Calculated properties

| formula | symmetry | system | method | remark | result |
|---|---|---|---|---|---|
| TaHf2N4 | No. 227 | - | r2SCAN | - | density 11.08 g/cm³; energy above competing phases 104 meV/atom; cohesive energy 7.27 eV/atom; states at Fermi level 0.39 per eV per atom |
| BaIrO2 | Cmcm | (010) surface | r2SCAN | - | work function 1.94 eV |
| Ba3Ti2O7 | I4/mmm | (001) surface | r2SCAN+rVV10 | - | surface energy 0.56 J/m² |
| MnMoV4(110) surface | No. 123 | - | r2SCAN | on (110), next to Mn and V | energy of H2O's fragments side by side in r2SCAN -2.68 eV |